Formula & Space group & Case & Theory & Remark & Result \\
\hline
a-InZnO (In:Zn = 1:1) & - & Zn atom (bonded to 4 O; 3.60 Å from the defect) at interstitial H (charge +1; as a hydroxyl; nearest metals Zn at 2.3 Å, Zn at 2.3 Å, Zn at 2.6 Å, Zn at 2.9 Å and In at 3.0 Å) & HSE06 on r2SCAN geometries & such values missed their lab check; a learned potential made the glass & ⁶⁷Zn quadrupolar coupling constant C_Q 27.1 MHz \\
boron arsenide & F$\bar{4}$3m & uniaxial tension along [111] superimposed on a constant hydrostatic pressure of 8 GPa, other stress components relaxed, stress and strain relative to the hydrostatic state & DFT (r2SCAN) & - & d(B–As) of the most stretched bond at tensile strain ε = 0% 2.037 Å; d(B–As) of the most stretched bond at tensile strain ε = 1% 2.052 Å; d(B–As) of the most stretched bond at tensile strain ε = 2.5% 2.075 Å; d(B–As) of the most stretched bond at tensile strain ε = 5% 2.117 Å; d(B–As) of the most stretched bond at tensile strain ε = 7.5% 2.164 Å; d(B–As) of the most stretched bond at tensile strain ε = 10% 2.217 Å \\
single Si atom adsorbed on Ir(110) & - & - & transition-state theory on PBEsol & the same calculation in r2SCAN+rVV10 missed its lab check on barriers; a lower route may have been missed & jump rate per path in the next-easiest direction after the easiest at 25 °C 6.4e-09 s⁻¹; jump rate per path in the next-easiest direction after the easiest at 100 °C 9e-05 s⁻¹; jump rate per path in the next-easiest direction after the easiest at 250 °C 4.7 s⁻¹; jump rate per path in the next-easiest direction after the easiest at 400 °C 2000 s⁻¹ \\
4H-SiC & P63mc & P on C's site next to Sc on Si's site, on the quasi-cubic site of C and the quasi-cubic site of Si, net spin 1 μB at charge +1 and 0 μB at charge 0 & hybrid DFT (HSE06) & such barriers missed their lab check, and real ones can be far lower & classical barrier to hole trapping by the defect in charge state 0, from configuration-coordinate curves 0.00 eV; Marcus activation energy for hole capture by the defect in charge state 0 0.00 eV \\
reaction Rh(MeCp)(chd)* → Rh(chd)* + (MeCp)* on Rh(111) precovered with 1.3 (MeCp) per nm² & - & 1.57 nm² cell, chd: 1,3-cyclohexadiene & harmonic transition-state theory on optB88-vdW//rev-vdW-DF2 & the same calculation in rev-vdW-DF2 missed its lab check on clean surfaces' barriers; the saddle is mainly another motion than the bond's breaking; may be too fast, as any rise to the separated fragments isn't counted & decadic logarithm of the forward rate coefficient in s⁻¹ at 200 °C 5.5; decadic logarithm of the forward rate coefficient in s⁻¹ at 300 °C 6.5; decadic logarithm of the forward rate coefficient in s⁻¹ at 400 °C 7.3 \\
2H-aluminum nitride & - & Zn–vacancy defect pair ($\mathrm{Zn_{Al}}$–$\mathrm{V_{Al}}$), spin magnetic moments of 3 and 2 μB in charge states +1 and 0, respectively & HISS & the same atoms are lower as another defect; the spin is unsure; may be a broken-symmetry spin state; such values missed their lab check & emission linewidth at 0 K for electron capture by the +1 charge state 0.52 eV \\
amorphous 10:1:1 indium-gallium-zinc oxide & - & O atom (bonded to 3 In; 2.96 Å from the defect) at interstitial H (charge +1; as a hydroxyl; nearest metals In at 2.7 Å, In at 2.7 Å, In at 2.7 Å, In at 3.2 Å and In at 3.2 Å) & DFT (r2SCAN) & such values missed their lab check; a learned potential made the glass; the structure isn't a minimum in HSE06 & electric quadrupole coupling constant C_Q of the O-17 nucleus -1.91 MHz; η$_Q$ 0.70 \\
V_Ga near the interface of SiO$_2$ on the polar faces of GaN & - & GaN side of interface 2, the N-face (000$\bar{1}$) of GaN facing SiO$_2$, 3.9 Å in, 4 N neighbours & HISS & one site in one model; not converged with the cell's size; an unsure charge correction; the same calculation in HSE06 missed its lab check & thermodynamic charge-state transition energy (-2/-3) from the valence band top of GaN 2.42 eV \\
SiO$_2$ on the (0001) and (000-1) surfaces of 4H-SiC & - & C atom (bonded to 1 H at 1.09 Å and 3 Si at 1.99 to 2.01 Å; 3.7 Å from the defect's centre; 0.5 Å into the amorphous SiO2 from the interface at the Si face (0001) of 4H-SiC) at an O vacancy (charge 0; 2.7 Å into the amorphous SiO2 from the interface at the Si face (0001) of 4H-SiC) in a stack & r2SCAN ΔSCF on HSE06 geometries & atoms' shifts narrowly missed their lab check; one small model of the interface & defect-induced shift in the C 1s binding energy of the same atom 0.03 eV \\
gas-phase dissociative ionization e⁻ + GeMe2(iPr) → GeMe(iPr)⁺ + CH3 + 2 e⁻ & - & - & CCSD(T)//ωB97X-D3(BJ) & not checked against measurements & 0 K thermochemical threshold energy 9.76 eV \\
metathesis reaction Co(CH$_2$CHCH$_2$)(CO)$_3$ + TiCl$_4$ → CoCl(CO)$_3$ + Ti(CH$_2$CHCH$_2$)Cl$_3$ in the gas phase & - & - & ωB97X-D3(BJ) & - & entropy of the transition state of step 1 in the 2-step triplet path relative to the isolated reactants at 298 K and 1 bar -117.4 J/(mol K); ZPE contribution to the activation enthalpy ΔH‡ relative to separated reactants, triplet path, step 1 of 2 -11.3 kJ/mol \\
a-GaZnO (Ga:Zn = 1:5) & - & O atom (neighbours Ga at 1.79 Å (which has 4 O), Zn at 1.91 Å (4 O), Zn at 1.93 Å (4 O); 2.53 Å from the defect) at interstitial H (charge -1; as H on metal; nearest metals Zn at 1.6 Å, Zn at 1.7 Å, Zn at 2.5 Å, Zn at 3.0 Å and Ga at 3.0 Å) & LAK on r2SCAN geometries & such values missed their lab check; a learned potential made the glass; usually not the lowest form at this charge; includes a lasting rearrangement of the glass & electric quadrupole coupling constant C_Q of the O-17 nucleus 4.32 MHz; η$_Q$ 0.28 \\